Calculated properties

the first intermediate in the aqueous cleavage of the Si-O bond of Si(OH)2F-OSiH3 (a cluster model of SiO2) by H3PO4, 2 further explicit waters, etchant at 1 mol/L, associative path; at this point: adduct | ωB97M-V/SMD//B3LYP-D4 | Si-O Wiberg bond order (bond to the leaving group) 0.69 | intrinsic atomic orbital charge on the central Si 1.93 e | intrinsic atomic orbital charge on the leaving O -1.02 e
cyclo[CH(SiH2)CHCHCHCH] adsorbed on Si-terminated HfSi(210) (axes b < c < a) | rev-vdW-DF2 | shortest bond from adsorbate Si to surface Hf 2.75 Å | shortest bond from adsorbate Si to surface Si 2.75 Å | shortest bond from adsorbate H to surface Hf 2.10 Å | shortest bond from adsorbate C to surface Si 1.95 Å | shortest bond from adsorbate C to surface Hf 2.43 Å | longest Si-H bond length within the adsorbate 1.62 Å
P42/mnm phase of SnO₂ containing 1.1×10²¹ iodine atoms per cm³ in place of 2.08% of its oxygen atoms, periodic array of neutral dopants, at the undoped r2SCAN lattice, site symmetry m | r2SCAN (remark: not checked against measurements; another form is close in energy, and other methods may prefer it) | mean nearest-neighbor distance of I 2.577 Å | shortest nearest-neighbor distance of I 2.522 Å | longest nearest-neighbor distance of I 2.605 Å | displacement of I from the lattice site 0.66 Å | mean nearest-neighbor distance of the replaced atom in the undoped host 2.064 Å | mean linear lattice strain if the cell were freed 1.139 %
initially bare rutile GeO2(110), after replacing 0.9 O per nm² by S, reaction O(surface) + 1/2 S2(g) → S(surface) + 1/2 O2(g), A = 1.07 nm² per surface cell | RPBE//r2SCAN+rVV10 (remark: not checked against measurements; sensitive to the slab's thickness) | mean reaction energy (from zero up to this coverage) 1.72 eV
a bilayer of MoSSe (S-Mo-Se from the bottom) on MoSSe (Se-Mo-S from the bottom) in AbA BcB stacking, at -4% biaxial strain, sites lettered from the bottom, anions in capitals | optB86b-vdW (remark: not checked against measurements; sensitive to the choice of valence shells) | interlayer spacing between the facing atomic planes 3.060 Å
a-Ga₂O₃, Ga atom (with a share of the trapped electrons; neighbours O at 1.90, 1.94 and 1.96 Å; nearest metal Ga at 2.45 Å; 2.54 Å from the defect) at interstitial H (charge -1; as a hydroxyl; nearest metals Ga at 2.4 Å, Ga at 2.5 Å, Ga at 2.7 Å, Ga at 2.9 Å and Ga at 3.2 Å) | r2SCAN (remark: not checked against measurements; a learned potential made the glass; metals trap two of the electrons; includes a lasting rearrangement of the glass; without the cell's charged background, about 0.2 eV higher per unit of positive charge; with the core hole its sign may differ) | initial-state Ga 1s binding-energy shift (relative to its element's mean in the defect-free film) -0.10 eV | initial-state Ga 1s binding-energy shift (relative to the same atom without the defect) -0.12 eV
hexagonal lanthanum(III) oxide [P-3m1], Cu(La), charge -1, spin 1/2, about Cs symmetry, nucleus: La with 7 O at 2.33 to 2.95 Å, 4.01 Å from the atom with the most spin | PBEsol on HSE06 geometries (remark: hardly checked against measurements for such a metal; the isotropic part lacks core polarization) | isotropic ¹³⁹La hyperfine coupling a 5.99 MHz | axial ¹³⁹La hyperfine coupling b (A∥ = a + 2b) 2.84 MHz
adsorbate-free Al(111), C atom (bonded to 3 H and N; one of 4 alike) of intact adsorbed SiMe2(NMe2)2, adsorbed at an areal density of 0.91/nm² | r2SCAN ΔSCF on r2SCAN+rVV10 geometries (remark: its lab check passed, but had no case like this; the hole is probably overscreened in this small cell) | core-level C 1s binding energy (from the Fermi level, calibrated to one measured line) 286.43 eV
monoclinic ZrO2 [P21/c], Y on Zr's site, charge 0, spin 1/2, about C1 symmetry, nucleus: O with 3 Zr at 2.06 to 2.18 Å, 2.68 Å from the atom with the most spin | DD-PBE0 on HSE06 geometries (remark: a lower, rearranged state exists) | isotropic ¹⁷O hyperfine coupling a -9.68 MHz | axial ¹⁷O hyperfine coupling b (A∥ = a + 2b) -11.8 MHz | net spin on the atom (in its Voronoi cell) 0.069 electrons
4H-carborundum, (P(C)–Mg(Si)) defect complex, 4H polytype, charge +1, spin 1, on the quasi-cubic site of C and the quasi-cubic site of Si, about Cs symmetry, nucleus: Si with 4 C at 1.86 to 1.92 Å, 1.89 Å from the atom with the most spin, mean of 2 alike | r2SCAN on HSE06 geometries | net spin on the atom (in its Voronoi cell) 0.009 electrons
transition state of the gas-phase reaction Ru(C2H5)Cp(CO)2 + Si(NH2)(OSiH3)3 → Ru(NHSi(OSiH3)3)Cp(CO)2 + C2H6, singlet path, step 2 of 3; second reactant: a molecular model of an amino group on oxide; surface modeled: silicon oxynitride | ωB97X-D3(BJ) | H-C distance (bond that the reaction forms) 1.10 Å | H-C Mayer bond order (bond that the reaction forms) 0.96
perovskite SrHfO3 with 1 C for Hf in 8 formula units, stress-free, space group P1, pseudocubic axes a ≤ b ≤ c | LDA (remark: the same calculation in PBEsol on the r2SCAN+rVV10 structure missed its lab check) | optical permittivity along a 4.22 | optical permittivity along b 4.22 | optical permittivity along c 4.26
amorphous SiO2 with 4.1 F per nm², ligand transfer F* + SiCl(CH3)3 → Cl* + SiF(CH3)3, which hands Cl to a top Si atom (originally bonded to 3 O and 1 F), 1.45 nm² cell | r2SCAN+rVV10 (remark: one patch of a glass that a learned potential made; the surface is metastable, as it has a lower form) | Bader charge of the reacting F atom at the transition state -0.89 e | Bader charge of the reacting Cl atom at the transition state -0.74 e
slab model of the tetragonal HfO₂ (110) surface (P42/nmc, free-standing, 6 cation layers), 2 adsorbed NH₃ per face per 26 Å² surface unit cell, indices based on a 3.6 × 3.6 × 5.2 Å unit cell | r2SCAN on r2SCAN+rVV10 geometries (remark: not checked against measurements; it may have no barrier to the lower form; sensitive to the arrangement of H; only metastable) | magnitude of the difference between its faces' vacuum levels 0.02 eV
cyclo[C(CH2O)CHCHCHCH] adsorbed on Ir(100) | optB88-vdW//rev-vdW-DF2 (remark: the same calculation in rev-vdW-DF2 missed its lab check) | formation energy (against H2O(g), CH4(g) and H2(g)) 4.13 eV
amorphous oxide of In and Ga in the atomic ratio 1:5, O atom (bonded to 1 In and 2 Ga; 3.99 Å from the defect) at an O vacancy (charge +2; the missing O was bonded to 1 In and 2 Ga; nearest metals In at 1.9 Å, Ga at 2.0 Å, Ga at 2.6 Å, Ga at 2.7 Å and In at 3.3 Å) | HSE06 on r2SCAN geometries (remark: such values missed their lab check; a learned potential made the glass; includes a lasting rearrangement of the glass) | quadrupole coupling C_Q of ¹⁷O 6.31 MHz
amorphous oxide of In and Zn in the atomic ratio 1:2, O atom (bonded to 4 Zn; to 1 In and 3 Zn without the defect; 3.96 Å from the defect) at interstitial H (charge -1; as a hydroxyl; nearest metals Zn at 2.4 Å, Zn at 2.4 Å, Zn at 2.4 Å, Zn at 2.4 Å and In at 2.5 Å) | LAK on r2SCAN geometries (remark: such values missed their lab check; a learned potential made the glass; it may ionize in a larger cell; metals trap two of the electrons, and in HSE06 such forms are almost never as stable as charge +1) | quadrupole coupling C_Q of ¹⁷O 2.61 MHz
a-In₂O₃, In atom (bonded to 4 O and 1 H; to 5 O without the defect; 1.96 Å from the defect) at interstitial H (charge -1; as H on metal; nearest metals In at 1.9 Å, In at 2.0 Å, In at 2.9 Å, In at 3.3 Å and In at 3.4 Å) | LAK on r2SCAN geometries (remark: such values missed their lab check, which had only other elements; a learned potential made the glass; the structure isn't a minimum in HSE06; usually not the lowest form at this charge; the sign means little, as η is near 1) | quadrupole coupling C_Q of ¹¹⁵In 216 MHz
bond-breaking step that turns adsorbed SiH₂I into adsorbed SiHI plus hydrogen adatom on Co/Si-terminated CoSi₂(110) | harmonic transition-state theory on rev-vdW-DF2 (remark: this method missed its lab check on barriers) | log10 of the forward rate constant in s⁻¹ (200 °C) 11.8 | log10 of the forward rate constant in s⁻¹ (300 °C) 12.0 | log10 of the forward rate constant in s⁻¹ (400 °C) 12.1 | log10 of the backward rate constant in s⁻¹ (300 °C, per site at unit coverages) 12.0
Ga₃AlP₄ [P-43m], Auᵢ, atomically ordered alloy | HSE06 (remark: a lower state may be missing; spin-orbit coupling matters here, and is left out; less sure for a partly filled d or f shell; this method missed its lab check) | transition level above valence band (+1/-1) 1.58 eV | transition level below conduction band (+1/-1) 0.71 eV
amorphous Ga-Zn oxide (Ga:Zn = 1:2), Ga atom (bonded to 4 O; 3.53 Å from the defect) at interstitial H (charge -1; as a hydroxyl; nearest metals Ga at 2.3 Å, Zn at 2.4 Å, Ga at 2.6 Å, Ga at 2.7 Å and Zn at 2.8 Å) | r2SCAN (remark: such values missed their lab check; a learned potential made the glass; it may ionize in a larger cell; metals trap two of the electrons, and in HSE06 such forms are almost never as stable as charge +1; the sign means little, as η is near 1) | quadrupole coupling C_Q of ⁷¹Ga -16.7 MHz | field-gradient asymmetry η 0.96
(0001)-oriented β-Si₃N₄ covered by NH₂ and NH species at respective areal densities of 6.0 and 6.0 per nm², etch step (*N)2(*NH)SiCl + HCl(g) + H2O(g) → (*N)(*NH)SiCl2 + *NH + H2O(g) (HCl breaking the Si-N back bond (to *N), with H2O as the proton's relay), 1.50 nm² slab model | rev-vdW-DF2//r2SCAN+rVV10 (remark: not checked against measurements; a better way to the gas may need less) | desorption energy of the gaseous product 0.46 eV
α-AlF3(01-12) at its fivefold site, ligand transfer F* + SiBr4 → Br* + SiFBr3, which hands Br to a top Al atom (originally bonded to 5 F), 1.92 nm² cell | rev-vdW-DF2//r2SCAN+rVV10 (remark: not checked against measurements) | energy of the most strongly bound state found (relative to the separated reactants) -0.95 eV
amorphous oxide of In and Ga in the atomic ratio 1:1, Ga atom (bonded to 4 O at 1.79 to 1.88 Å), defect-free, melt-quenched sample 8 | r2SCAN (remark: such values missed their lab check; a learned potential made the glass) | quadrupole coupling C_Q of ⁷¹Ga -18.9 MHz | field-gradient asymmetry η 0.89